DFT results

* Pr2YPt2 in No. 12, H_i defect: r2SCAN (remark: 4f moments left out) single-atom hydrogen binding energy in the host 0.83 eV, relaxation volume Ω_rel of an interstitial hydrogen atom 2.9 Å³, change in total magnetic moment of the cell on adding one H atom -0.74 μB
* La/AlP(2 ML)/GaP(110): our DFT code (LDA) electron barrier height 1.46 eV, log₁₀(midgap DOS) 13.50 per eV and cm², interfacial separation energy 2.47 J m⁻²
* Sn2TeO7 in No. 20: r2SCAN ΔEf -1.45 eV per atom
* LaGeSi in No. 109, (112) facet: RPBE RPBE E_ads(N2, molecular) -0.11 eV
* Y3Sn in No. 221, (100) facet: PBE E_surf 0.92 J m⁻²
* H3CO–Si(O)(O)–Si–PH2 dimers at +0.5% strain: VASP (PBE, half hole) O(1s) core-electron binding energy shift 0.34 eV, Si 2p CLS (left atom) 2.68 eV
* Ag–Ge(110) junction with interfacial hydrogen: our DFT code (r²SCAN) electron barrier height 0.0837 eV
* Si: the Si(001) surface with 2 As and 4 H added, structure 719ee2: our DFT code (PBEsol) energy change from the start -0.74 eV
* Pt3P2 in No. 56, (130) facet: r2SCAN work function φ 4.97 eV
* MgPd2Tl2Pb in No. 160: r2SCAN total magnetic moment per atom 0.00 μ_B/atom
* Ca3O(OH)4 in No. 166: HSE06 calculated minimum vertical gap between the valence and conduction bands 5.67 eV
* defect chalcopyrite zinc gallium selenide in No. 82, (102) facet, atoms: as cut: r²SCAN+rVV10 E_vac − E_VBM (semilocal DFT) 5.73 eV, electron affinity (semilocal DFT) 3.67 eV